Computed values

C dangling bond (backed by three Si, a C adatom on the hollow site) near the interface of SiO2 on the polar faces of 4H-SiC (model 4), 0.4 Å inside the amorphous SiO2 layer from interface 1, which it forms with the Si face ((0001)) of 4H-SiC; hybrid DFT (HSE06) (remark: one site in one model; shallow levels aren't counted); stable charge with the Fermi level at the VBM of 4H-SiC 1 e; stable charge with the Fermi level at the CBM of 4H-SiC -1 e
interstitial H near the interface of Al2O3 on 4H-SiC(0001), 4.8 Å into the 4H-SiC from interface 2, the C face, (000-1), of 4H-SiC against Al2O3, bonded to 1 C + 1 Si at charge +1, bonded to 3 Si at charge -1; HISS (remark: one site in one model; shallow levels aren't counted); stable charge with the Fermi level at the VBM of 4H-SiC 1 e; stable charge with the Fermi level at the CBM of 4H-SiC -1 e